Simulation summary

Within r²SCAN+rVV10, CF₂/anatase-TiO₂(001), clean surface (molecular adsorption, coverage 0.78 nm⁻²) (remark: the real surface's reconstruction is left out; the surface is metastable, as it has a lower form; at best metastable, as a reacted form is lower in r2SCAN+rVV10; a bond of the surface opens) is found to have a d_min(C_ads-Ti_surf) of 2.20 Å, a d_min(C_ads-O_surf) of 1.35 Å and a largest-magnitude change in C-F bond length on adsorption (signed) of 0.082 Å.